Computed values

When ordered MgSe₀.₅Te₀.₅ (R3̄m, No. 166) (uniaxial strain ∥ [11̄00]: -0.5%) is calculated with PBEsol, the ΔE vs. the undeformed cell is 0.172 meV per atom and the tension-positive uniaxial stress is -0.455 GPa.
When β-arsenic tritelluride (R3̄m, No. 166) ((0001) biaxial strain, ε = +0.8%) is calculated with BEEF-vdW, the ΔE vs. the undeformed cell is 0.852 meV per atom and the average in-plane normal stress (+ tensile, − compressive) is 0.566 GPa.